Computed values

[r2SCAN+rVV10] trigonal Ca2BaBr6 (space group P-31m): formation energy per atom = -2.35 eV per atom
[r2SCAN+rVV10] orthorhombic SnCuZr (space group Pnma): G = 60 GPa, Young's modulus E = 154 GPa
[r2SCAN] CaCu4Ag (space group Cmmm): B_0 = 97 GPa
[r2SCAN] monoclinic CaGeP2O8 (space group C2/c): crystal density = 3.63 g cm⁻³, decomposition energy (negative if stable) = -6 meV per atom, crystal binding energy relative to isolated atoms = 5.48 eV per atom
[r2SCAN] orthorhombic Ga4Sb2O9 (space group Pbam): G = 59 GPa, Young's modulus E = 150 GPa
[r2SCAN] hexagonal Mo2Hf (space group P63/mmc): magnetic moment = 0.00 Bohr magnetons per atom
[r2SCAN+rVV10] trigonal ordered Ga0.875Al0.125N (space group P3m1), neutral vacancy on the Al sublattice, Al-rich: formation energy = 9.55 eV
[r2SCAN] Hf2TaGe2 (space group P4/mbm), (211) surface (remark: on (211), next to Ta): H2 dissociation barrier relative to the adsorbed molecule at the r2SCAN level = 0.01 eV, energy of the H2 dissociation transition state with the r2SCAN functional = -0.66 eV
[HSE06+D3] stannite Cu2CdSiTe4 (space group I-42m): calculated smallest direct band-gap energy E_g,dir = 1.48 eV, calculated E_g (with SOC) = 1.19 eV, crystal density = 6.03 g cm⁻³, decomposition energy (negative if stable) = -12 meV per atom; vs experiment: density = 5.86 g/cm³ (stannite, 300 K, X-ray)
[r2SCAN+rVV10] (331)-oriented luzonite-type In0.25Ga0.75P surface (remark: may be polar): surface energy γ = 1.17 J/m^2
[PBE0] Lu8Y7FeO16(O2)8 (space group Cm): crystal density = 7.28 g cm⁻³, decomposition energy (negative if stable) = 64 meV per atom
[HSE06] orthorhombic Zn3Te2Se (space group Imm2): calculated smallest direct band-gap energy E_g,dir = 2.06 eV, calculated E_g (with SOC) = 1.83 eV